DFT results

According to SevenNet-0 (machine-learned potential), KP2RbZn2 in P-3m1 has a G_VRH of 16.51 GPa, a Young's modulus E in the Hill approximation of 42.37 GPa, an elastic modulus C11 of 78.06 GPa, an elastic modulus C12 of 34.91 GPa, an elastic modulus C13 of 13.28 GPa and an elastic modulus C33 of 39.97 GPa.

At the PET-MAD-S 1.6 (machine-learned potential) level, BiH4P3Ra4 in R3m shows a G_VRH of 10.10 GPa, a Young's modulus E in the Hill approximation of 27.12 GPa, an elastic modulus C11 of 41.72 GPa, an elastic modulus C12 of 27.48 GPa, an elastic modulus C13 of 22.54 GPa and an elastic modulus C33 of 33.44 GPa.

According to PBEsol, SSiZr in P4/nmm has a G_VRH of 91.34 GPa, a Young's modulus E in the Hill approximation of 224.7 GPa, an elastic modulus C11 of 260.3 GPa, an elastic modulus C12 of 90.63 GPa, an elastic modulus C13 of 83.00 GPa and an elastic modulus C33 of 219.0 GPa.

At the PET-OMat-S (machine-learned potential) level, Hg2MgSeTe2 in P3m1 shows a G_VRH of 10.36 GPa, a Young's modulus E in the Hill approximation of 28.34 GPa, an elastic modulus C11 of 54.94 GPa, an elastic modulus C12 of 27.30 GPa, an elastic modulus C13 of 24.27 GPa and an elastic modulus C33 of 58.95 GPa.

At the PBEsol+D3(BJ)-ATM level, Ag2MgSe4Si in I-42m shows a G_VRH of 13.08 GPa, a Young's modulus E in the Hill approximation of 36.65 GPa, an elastic modulus C11 of 72.85 GPa, an elastic modulus C12 of 57.67 GPa, an elastic modulus C13 of 55.44 GPa and an elastic modulus C33 of 74.46 GPa.

At the PBEsol level, BeInAlS4 in I-4 shows a G_VRH of 28.60 GPa, a Young's modulus E in the Hill approximation of 72.34 GPa, an elastic modulus C11 of 75.33 GPa, an elastic modulus C12 of 36.36 GPa, an elastic modulus C13 of 41.43 GPa and an elastic modulus C33 of 72.19 GPa.

At the MACE-MPA-0 (machine-learned potential) level, B4Co6GdLa in P6/mmm shows a G_VRH of 100.1 GPa, a Young's modulus E in the Hill approximation of 257.3 GPa, an elastic modulus C11 of 344.2 GPa, an elastic modulus C12 of 122.2 GPa, an elastic modulus C13 of 147.6 GPa and an elastic modulus C33 of 274.3 GPa.

At the PBEsol level, In5Sb3S3 in Pmm2 shows a G_VRH of 11.31 GPa, a Young's modulus E in the Hill approximation of 29.50 GPa, an isotropic Poisson ratio (VRH) of 0.304, a longitudinal sound velocity vl (polycrystalline) of 2.899 km/s, a transverse sound velocity vt of the polycrystalline aggregate of 1.538 km/s and a Debye temperature (elastic) of 160.0 K.

At the PET-OMAD-S (machine-learned potential) level, AlC2Nb4Sn in P-6m2 shows a G_VRH of 88.51 GPa, a Young's modulus E in the Hill approximation of 224.2 GPa, an elastic modulus C11 of 258.5 GPa, an elastic modulus C12 of 91.51 GPa, an elastic modulus C13 of 119.0 GPa and an elastic modulus C33 of 265.1 GPa.

According to BEEF-vdW, AgCaO2 in C2/m has a G_VRH of 41.87 GPa, a Young's modulus E in the Hill approximation of 108.2 GPa, a highest phonon frequency at q = 0 for the cell used in the calculation of 429.5 cm⁻¹, an isotropic Poisson ratio (VRH) of 0.292, a longitudinal sound velocity vl (polycrystalline) of 5.189 km/s and a transverse sound velocity vt of the polycrystalline aggregate of 2.810 km/s.

According to PET-OMAD-S (machine-learned potential), BaPtAl6 in P4/mmm has a G_VRH of 40.87 GPa, a Young's modulus E in the Hill approximation of 102.8 GPa, an elastic modulus C11 of 130.2 GPa, an elastic modulus C12 of 30.10 GPa, an elastic modulus C13 of 50.09 GPa and an elastic modulus C33 of 115.9 GPa.

At the PET-OMAD-S (machine-learned potential) level, CsYSe2 in R-3m shows a G_VRH of 23.51 GPa, a Young's modulus E in the Hill approximation of 58.34 GPa, an elastic modulus C11 of 65.47 GPa, an elastic modulus C12 of 18.67 GPa, an elastic modulus C13 of 24.08 GPa and an elastic modulus C33 of 74.29 GPa.

At the PET-OMat-S (machine-learned potential) level, Ru3Zn in I4/mmm shows a G_VRH of 63.72 GPa, a Young's modulus E in the Hill approximation of 175.2 GPa, an elastic modulus C11 of 277.6 GPa, an elastic modulus C12 of 230.1 GPa, an elastic modulus C13 of 189.6 GPa and an elastic modulus C33 of 324.8 GPa.

At the PBEsol level, NbO4Y in Cmc2_1 shows a G_VRH of 66.27 GPa, a Young's modulus E in the Hill approximation of 164.3 GPa, an isotropic Poisson ratio (VRH) of 0.240, a longitudinal sound velocity vl (polycrystalline) of 6.077 km/s and a transverse sound velocity vt of the polycrystalline aggregate of 3.556 km/s.

At the PBEsol level, B2CaS6Si in P1 shows a G_VRH of 26.95 GPa, a Young's modulus E in the Hill approximation of 67.53 GPa, an isotropic Poisson ratio (VRH) of 0.253, a longitudinal sound velocity vl (polycrystalline) of 5.547 km/s and a transverse sound velocity vt of the polycrystalline aggregate of 3.191 km/s.

At the SevenNet-l3i5 (machine-learned potential) level, NbO4Tl in P2/c shows a G_VRH of 36.48 GPa, a Young's modulus E in the Hill approximation of 99.76 GPa, an isotropic Poisson ratio (VRH) of 0.367, a longitudinal sound velocity vl (polycrystalline) of 4.817 km/s, a transverse sound velocity vt of the polycrystalline aggregate of 2.207 km/s and a Debye temperature (elastic) of 312.1 K.